| compound | space group | functional | result |
|---|---|---|---|
| monoclinic Na(H3PO4)(HSO4) | P21 | r2SCAN+rVV10 | C11 47.1 GPa; C12 28.0 GPa; C13 19.1 GPa; C22 47.5 GPa; C23 22.0 GPa; C33 38.7 GPa |
| cubic Fr2ThBr6 | Fm-3m | r2SCAN+rVV10 | principal component of the electric field gradient at the francium site 0.00 ×10²¹ V/m²; principal component of the electric field gradient at the thorium site 0.00 ×10²¹ V/m²; principal component of the electric field gradient at the bromine site 2.60 ×10²¹ V/m²; η of the EFG at Br 0.00; magnitude of C_Q(Br) 19.4 MHz; highest nuclear quadrupole resonance frequency of bromine 9.72 MHz |
| trigonal CsNaAg2Po2 | P-3m1 | r2SCAN+rVV10 | magnitude of C_Q(Na) 0.753 MHz; highest nuclear quadrupole resonance frequency of sodium 0.376 MHz; principal component of the electric field gradient at the silver site 4.16 ×10²¹ V/m²; η of the EFG at Ag 0.00; principal component of the electric field gradient at the polonium site -26.8 ×10²¹ V/m²; η of the EFG at Po 0.00 |
| tetragonal Ti2IrPdCu2Ga2 | P-4m2 | r2SCAN meta-GGA | C11 266 GPa; C12 93.6 GPa; C13 173 GPa; C33 180 GPa; C44 79.8 GPa; C66 6.1 GPa |
| rhombohedral Y8Si3PS4 | R-3m | r2SCAN meta-GGA | principal component of the electric field gradient at the silicon site 0.25 ×10²¹ V/m²; η of the EFG at Si 0.73; principal component of the electric field gradient at the phosphorus site 0.94 ×10²¹ V/m²; η of the EFG at P 0.00 |
| monoclinic LaY2ScSe4 | P2/m | r2SCAN meta-GGA | V/N 24 A^3/atom |
| tetragonal CaCu9Ge4 | I4/mcm | r2SCAN meta-GGA | occupation n_3d per Cu atom 9.7; occupied Cu 3d band centre relative to E_F -3.54 eV; occupation n_4s per Ge atom 1.6; occupied Ge 4s band centre relative to E_F -9.29 eV; occupation n_4p per Ge atom 3.5; occupied Ge 4p band centre relative to E_F -4.01 eV |
| monoclinic MgAlO(PO4) | P21/c | r2SCAN meta-GGA | C11 179 GPa; C12 54.2 GPa; C13 67.3 GPa; C22 164 GPa; C23 47.0 GPa; C33 140 GPa |